Computed values

formula	symmetry	functional	remark	result
I4/mcm Mo5Si3(100) on P-3m1 MgI2(0001)	-	r2SCAN+rVV10	-	shortest distance across 2.84 Å; interface dipole 0.650 eV
Gd₂Sn₂O₇ (110) [Fd3̄m]/GaP (110) [F4̄3m] interface	-	r2SCAN+rVV10	-	work of separation 1.00 J/m²; shortest distance across 1.93 Å; interface dipole -1.21 eV
Sr₂Nb₅O₉ (001) [P4/mmm]/HgI₂ (001) [P4₂/nmc] interface	-	r2SCAN+rVV10	this method failed a lab check: work of separation	work of separation 1.52 J/m²
Fddd TiSi2(010) on Fm-3m Cu(100)	-	r2SCAN+rVV10	-	work of separation 2.92 J/m²; shortest distance across 2.25 Å; contact potential 0.0102 eV
Fm-3m SrTe(100) on Fd-3m Ge(111)	-	r2SCAN+rVV10	-	work of separation 0.796 J/m²; shortest distance across 2.85 Å; interface dipole -1.72 eV
Pbcn Mo2C(111) on Fm-3m TiC(100)	-	r2SCAN+rVV10	-	work of separation 3.61 J/m²; shortest distance across 1.98 Å; contact potential -0.376 eV
SrRuO₃ (010) [Pnma]/FeP₂ (101) [Pnnm] interface	-	r2SCAN+rVV10	-	shortest distance across 1.68 Å; interface dipole 0.184 eV
Fe₅Ir₃	#123	DFT-r2SCAN	-	density 13.62 g/cm³; energy above competing phases 38 meV/atom; cohesive energy 5.73 eV/atom; states at Fermi level 0.44 per eV per atom